When a defect pair of Ge at the Zr position and Al at the Zr position in baddeleyite (ZrO2) (charge -3, atom: Ge with 3 O at 1.97 to 2.02 Å, part of the defect) is calculated with r²SCAN, the ground-state q_Bader(Ge) is 1.39 e.